ωB97M-V//ωB97X-D3(BJ) run on gaseous ZnCl(NEtMe), name: chloro(ethylmethylamido)zinc finished: weight of Zn-centered 4s orbitals in the relaxed anion's excess-electron orbital = 53 %, weight of Cl-centered 3p orbitals in the relaxed anion's excess-electron orbital = 9 %, weight of N-centered 2p orbitals in the relaxed anion's excess-electron orbital = 7 %, weight of N-centered 2s orbitals in the relaxed anion's excess-electron orbital = 4 %, contribution from outside the free atoms' occupied shells to the extra electron's orbital in the optimised anion = 23 %, rms radius of the anion orbital holding the extra electron after geometry relaxation = 2.1 Å
ωB97M-V//ωB97X-D3(BJ) run on gaseous ZnH(SH), name: hydrido(sulfanyl)zinc finished: weight of Zn-centered 4s orbitals in the relaxed anion's excess-electron orbital = 38 %, weight of H-centered 1s orbitals in the relaxed anion's excess-electron orbital = 17 %, weight of S-centered 3p orbitals in the relaxed anion's excess-electron orbital = 10 %, contribution from outside the free atoms' occupied shells to the extra electron's orbital in the optimised anion = 34 %, rms radius of the anion orbital holding the extra electron after geometry relaxation = 2.3 Å
ωB97M-V//ωB97X-D3(BJ) run on gaseous ZnEt(SH), name: ethyl(sulfanyl)zinc finished: weight of Zn-centered 4s orbitals in the relaxed anion's excess-electron orbital = 42 %, weight of C-centered 2p orbitals in the relaxed anion's excess-electron orbital = 10 %, weight of S-centered 3p orbitals in the relaxed anion's excess-electron orbital = 9 %, weight of C-centered 2s orbitals in the relaxed anion's excess-electron orbital = 4 %, contribution from outside the free atoms' occupied shells to the extra electron's orbital in the optimised anion = 32 %, rms radius of the anion orbital holding the extra electron after geometry relaxation = 2.4 Å
ωB97M-V//ωB97X-D3(BJ) run on gaseous Zn(CH2tBu)Cl, name: chloro(neopentyl)zinc finished: weight of Zn-centered 4s orbitals in the relaxed anion's excess-electron orbital = 45 %, weight of C-centered 2p orbitals in the relaxed anion's excess-electron orbital = 14 %, weight of Cl-centered 3p orbitals in the relaxed anion's excess-electron orbital = 6 %, weight of C-centered 2s orbitals in the relaxed anion's excess-electron orbital = 6 %, contribution from outside the free atoms' occupied shells to the extra electron's orbital in the optimised anion = 28 %, rms radius of the anion orbital holding the extra electron after geometry relaxation = 2.3 Å
ωB97M-V//ωB97X-D3(BJ) run on gaseous ZnCl(hmds), name: (bis(trimethylsilyl)amido)chlorozinc finished: weight of Zn-centered 4s orbitals in the relaxed anion's excess-electron orbital = 55 %, weight of Cl-centered 3p orbitals in the relaxed anion's excess-electron orbital = 10 %, weight of N-centered 2p orbitals in the relaxed anion's excess-electron orbital = 9 %, contribution from outside the free atoms' occupied shells to the extra electron's orbital in the optimised anion = 19 %, rms radius of the anion orbital holding the extra electron after geometry relaxation = 2.1 Å
ωB97M-V//ωB97X-D3(BJ) run on gaseous ZnMe(NEt2), name: (diethylamido)(methyl)zinc (remark: the ion is at best metastable) finished: weight of Zn-centered 4s orbitals in the relaxed anion's excess-electron orbital = 40 %, weight of C-centered 2p orbitals in the relaxed anion's excess-electron orbital = 9 %, weight of C-centered 2s orbitals in the relaxed anion's excess-electron orbital = 5 %, weight of N-centered 2p orbitals in the relaxed anion's excess-electron orbital = 5 %, contribution from outside the free atoms' occupied shells to the extra electron's orbital in the optimised anion = 36 %, rms radius of the anion orbital holding the extra electron after geometry relaxation = 2.5 Å
ωB97M-V//ωB97X-D3(BJ) run on gaseous Zn(CF3), name: (trifluoromethyl)zinc finished: weight of Zn-centered 4s orbitals in the relaxed anion's excess-electron orbital = 57 %, weight of C-centered 2s orbitals in the relaxed anion's excess-electron orbital = 14 %, weight of C-centered 2p orbitals in the relaxed anion's excess-electron orbital = 9 %, weight of F-centered 2p orbitals in the relaxed anion's excess-electron orbital = 6 %, contribution from outside the free atoms' occupied shells to the extra electron's orbital in the optimised anion = 13 %, rms radius of the anion orbital holding the extra electron after geometry relaxation = 2.1 Å